| compound | symmetry | case | functional | remark | result |
|---|---|---|---|---|---|
| gas-phase dissociative electron attachment e⁻ + GaCl2(OiPr) → GaCl(OiPr) + Cl⁻ | - | - | CCSD(T)//ωB97X-D3(BJ) | not checked against measurements | thermodynamic threshold (T = 0 K) 0.75 eV |
| uncovered (0001) face of ruthenium | - | band of the W-C stretch of C bonded to O, two Ru and W (mixed with the W-C stretch of C bonded to O and W; one mode per cell) at the reacting site after the step W(CO)5* → W(CO)4* + CO* (earlier: W(CO)6 dissociates at its bond to CO), 1.0 nm² supercell | PBEsol | the product may have lower forms | average length of the bonds undergoing the stretching vibration 2.045 Å |
| polar orthorhombic ZrO2 (space group Pca2_1) with 6.25% of the cations replaced by Y and 6.25% by V | - | zero stress, single Zr28Y2V2O64 SQS, single domain, axis 1 ∥ long axis, axis 3 ∥ P (fluorite reference) | HSE06 | not checked against measurements; the polar phase is strongly distorted; functionals disagree widely | d33,f with in-plane substrate clamping, along c -0.83 pm/V |
| Rh | No. 225 | randomly placed Re atoms on Rh sites, c = 12.0/100 per lattice site, no phonons, direction-averaged | PBEsol + Kubo-Greenwood | - | residual resistivity ρ0 19.5 micro-ohm cm; specific residual resistivity of the defects ρ0/c 1.6 μΩ cm per % of sites |
| Si(001)-2×1 surface with a single subsurface P atom beneath the reactive site, otherwise clean | - | reaction SiH2Cl* → SiHCl* + H* (decomposition of an adsorbed fragment; the group's H moves to a surface Si atom that is three or more bonds from its site, and its Si atom bonds to a surface Si atom that is two bonds from its site) at the two atoms of one dimer (Si-SiH2Cl and Si-Cl), surface cell area 2.36 nm² | HSE06-D3(BJ)//r2SCAN+rVV10 | not checked against measurements; a bare dimer is flat rather than buckled in some state; its electronic state is in doubt; the reference surface relaxed to a lower form | energy of reaction -0.27 eV |
| a-InGaZnO (In:Ga:Zn = 4:1:1) | - | O atom (bonded to 1 In and 2 Zn at 1.90 to 2.07 Å), quenched structure 6, no defects | LAK on r2SCAN geometries | such values missed their lab check; a learned potential made the glass | NQCC C_Q for ¹⁷O 4.70 MHz |
| antipolar Pbca ZrO2 (010) slab in vacuum (5 cation layers) | - | bare slab, Miller indices for a 10.1 × 5.3 × 5.1 Å cell | LDA on r2SCAN+rVV10 geometries | not checked against measurements; it may have no barrier to the lower form; only metastable | surface energy (mean of both faces) 1.8 J/m²; ΔE_tot w.r.t. the bulk P21/c phase 602.7 meV per cation; vacuum-level difference ΔE_vac between the two sides (absolute value) 0.00 eV |
| the aqueous cleavage of the Si-H bond of Si(SiH3)3-H (a cluster model of silicon) by HF2⁻ | - | 2 further explicit waters, etchant at 1 mol/L, associative path | ωB97M-V/C-PCM//B3LYP-D4 | this method missed its lab check | reactant-complex free energy at 25 °C, referenced to the free reactants 37.3 kJ mol⁻¹; G(TS1) − G(separated reactants) for Si–F formation at 25 °C 73.7 kJ mol⁻¹; Gibbs free energy of the intermediate (adduct) relative to the separated reactants at 25 °C 64.4 kJ mol⁻¹; ΔG(separated reactants → product complex) at 25 °C -32.4 kJ mol⁻¹ |